- amorphous phase of In-Ga-Zn-O with 10:1:1 cation stoichiometry, In atom (bonded to 6 O; 4.00 Å from the defect) at an O vacancy with one H 3.3 Å away (charge -1; as H on metal; the missing O was bonded to 2 Ga and 1 Zn; the metals nearest to the vacant site are Ga at 1.6 Å, In at 2.0 Å, Ga at 2.2 Å, Zn at 3.3 Å and In at 3.7 Å): r2SCAN meta-GGA (remark: not checked against measurements; a learned potential made the glass; it may ionize in a larger cell; metals trap two of the electrons, and in HSE06 such forms are almost never as stable as charge +1; includes a lasting rearrangement of the glass; without the cell's charged background, about 0.2 eV higher per unit of positive charge; with the core hole its sign may differ) initial-state In 1s binding-energy shift (relative to its element's mean in the defect-free film) 0.19 eV, initial-state In 1s binding-energy shift (relative to the same atom without the defect) 0.00 eV
- amorphous phase of In-Ga-Zn-O with 2:1:3 cation stoichiometry, In atom (with a share of the trapped electrons; neighbours O at 2.09, 2.11, 2.17, 2.29 and 2.49 Å; nearest metal In at 2.72 Å; 2.26 Å from the defect) at an O vacancy holding one H (charge -1; as H on metal; the missing O was bonded to 2 In and 2 Zn; nearest metals In at 1.4 Å, In at 2.3 Å, Zn at 2.4 Å, Zn at 3.1 Å and Zn at 3.1 Å): r2SCAN meta-GGA (remark: not checked against measurements; a learned potential made the glass; it may ionize in a larger cell; metals trap two of the electrons, and in HSE06 such forms are almost never as stable as charge +1; without the cell's charged background, about 0.2 eV higher per unit of positive charge; with the core hole its sign may differ) initial-state In 1s binding-energy shift (relative to its element's mean in the defect-free film) -0.27 eV, initial-state In 1s binding-energy shift (relative to the same atom without the defect) 0.04 eV
- amorphous phase of In-Ga-Zn-O with 2:3:1 cation stoichiometry, In atom (neighbours O at 2.08, 2.11, 2.13, 2.13, 2.38 and 2.41 Å; nearest metal Ga at 3.05 Å), quenched sample no. 5, free of defects: r2SCAN meta-GGA (remark: not checked against measurements; a learned potential made the glass) initial-state In 1s binding-energy shift (relative to its element's mean in the defect-free film) 0.01 eV
- amorphous phase of In-Ga-Zn-O with 3:1:1 cation stoichiometry, In atom (bonded to 6 O; 2.99 Å from the defect) at interstitial H (charge +1; as a hydroxyl; nearest metals In at 2.6 Å, Ga at 2.7 Å, In at 2.7 Å, In at 2.9 Å and In at 3.0 Å): r2SCAN meta-GGA (remark: not checked against measurements; a learned potential made the glass; without the cell's charged background, about 0.2 eV higher per unit of positive charge; with the core hole its sign may differ) initial-state In 1s binding-energy shift (relative to its element's mean in the defect-free film) 0.16 eV, initial-state In 1s binding-energy shift (relative to the same atom without the defect) 0.19 eV
- amorphous InGaZnO4 (a-InGaZnO4), In atom (bonded to 5 O and 1 H; to 6 O without the defect; 2.08 Å from the defect) at an O vacancy with one H 3.5 Å away (charge -1; as H on metal; the missing O was bonded to 3 In and 1 Zn; the metals nearest to the vacant site are Zn at 1.5 Å, Zn at 1.7 Å, Zn at 1.8 Å, Zn at 2.4 Å and Zn at 3.2 Å): r2SCAN meta-GGA (remark: not checked against measurements; a learned potential made the glass; metals trap two of the electrons, and in HSE06 such forms are almost never as stable as charge +1; includes a lasting rearrangement of the glass; without the cell's charged background, about 0.2 eV higher per unit of positive charge; with the core hole its sign may differ) initial-state In 1s binding-energy shift (relative to its element's mean in the defect-free film) 0.10 eV, initial-state In 1s binding-energy shift (relative to the same atom without the defect) 0.42 eV
- amorphous oxide of In and Ga in the atomic ratio 3:1, In atom (bonded to 6 O; 3.68 Å from the defect) at an O vacancy holding two H (charge +2; as one H on metal and a hydroxyl; the missing O was bonded to 3 In and 1 Ga; nearest metals Ga at 2.0 Å, In at 2.1 Å, In at 2.2 Å, In at 2.4 Å and In at 3.6 Å): r2SCAN meta-GGA (remark: not checked against measurements; a learned potential made the glass; without the cell's charged background, about 0.2 eV higher per unit of positive charge; with the core hole its sign may differ) initial-state In 1s binding-energy shift (relative to its element's mean in the defect-free film) 0.11 eV, initial-state In 1s binding-energy shift (relative to the same atom without the defect) 0.08 eV
- amorphous phase of In-Ga-Zn-O with 2:1:1 cation stoichiometry, In atom (neighbours O at 2.13, 2.19, 2.20, 2.23 and 2.25 Å; H at 1.79 Å; nearest metal In at 2.93 Å; 1.79 Å from the defect) at an O vacancy holding two H (charge 0; as two H on metals; the missing O was bonded to 1 In, 2 Ga and 1 Zn; nearest metals Ga at 1.7 Å, Zn at 1.8 Å, In at 2.2 Å, Ga at 3.1 Å and In at 3.7 Å): r2SCAN meta-GGA (remark: not checked against measurements; a learned potential made the glass; with the core hole its sign may differ) initial-state In 1s binding-energy shift (relative to its element's mean in the defect-free film) 0.06 eV, initial-state In 1s binding-energy shift (relative to the same atom without the defect) -0.24 eV
- amorphous In-Zn oxide (In:Zn = 2:1), In atom (bonded to 4 O; 3.79 Å from the defect) at an O vacancy (charge 0; the missing O was bonded to 3 In and 1 Zn; nearest metals In at 1.6 Å, In at 2.1 Å, In at 2.4 Å, Zn at 2.7 Å and In at 3.7 Å): r2SCAN meta-GGA (remark: not checked against measurements; a learned potential made the glass; it may ionize in a larger cell; with the core hole its sign may differ) initial-state In 1s binding-energy shift (relative to its element's mean in the defect-free film) 0.13 eV, initial-state In 1s binding-energy shift (relative to the same atom without the defect) -0.13 eV
- amorphous In-Ga oxide (In:Ga = 2:1), In atom (bonded to 5 O; to 6 O without the defect; 2.28 Å from the defect) at an O vacancy (charge +2; the missing O was bonded to 2 In and 1 Ga; nearest metals Ga at 2.1 Å, In at 2.3 Å, In at 2.4 Å, In at 3.4 Å and In at 3.6 Å): r2SCAN meta-GGA (remark: not checked against measurements; a learned potential made the glass; without the cell's charged background, about 0.2 eV higher per unit of positive charge; with the core hole its sign may differ) initial-state In 1s binding-energy shift (relative to its element's mean in the defect-free film) 0.06 eV, initial-state In 1s binding-energy shift (relative to the same atom without the defect) -0.14 eV
- amorphous phase of In-Ga-Zn-O with 4:1:1 cation stoichiometry, In atom (bonded to 6 O; 3.40 Å from the defect) at interstitial H (charge -1; as a hydroxyl; nearest metals Zn at 2.3 Å, In at 2.6 Å, In at 2.6 Å, Zn at 2.9 Å and In at 3.0 Å): r2SCAN meta-GGA (remark: not checked against measurements; a learned potential made the glass; it may ionize in a larger cell; metals trap two of the electrons, and in HSE06 such forms are almost never as stable as charge +1; without the cell's charged background, about 0.2 eV higher per unit of positive charge; with the core hole its sign may differ) initial-state In 1s binding-energy shift (relative to its element's mean in the defect-free film) 0.57 eV, initial-state In 1s binding-energy shift (relative to the same atom without the defect) 0.01 eV
- amorphous oxide of In and Zn in the atomic ratio 1:5, In atom (bonded to 5 O; 2.94 Å from the defect) at an O vacancy (charge 0; the missing O was bonded to 2 In and 2 Zn; nearest metals Zn at 1.7 Å, In at 1.9 Å, In at 2.3 Å, Zn at 2.3 Å and Zn at 2.9 Å): r2SCAN meta-GGA (remark: not checked against measurements; a learned potential made the glass; it may ionize in a larger cell; with the core hole its sign may differ) initial-state In 1s binding-energy shift (relative to its element's mean in the defect-free film) 0.32 eV, initial-state In 1s binding-energy shift (relative to the same atom without the defect) 0.06 eV